Computed values

Calculations on the recoil ejection of HfCl from the surface of a-HfO2 carrying 6.7 OH nm⁻², 0.8 nm⁻² of which were then replaced by Cl (kick along the outward normal to the group HfCl as a whole, which has 6 Hf-O bonds to the surface and whose Hf lies 2.19 Å below the highest atom, 1.19 nm² cell at 0 K) with RPBE on r2SCAN geometries (remark: not checked against measurements; a learned potential made the glass) yield an unrelaxed binding energy of HfCl (cost of removal as a neutral unit, all atoms fixed) of 18.32 eV.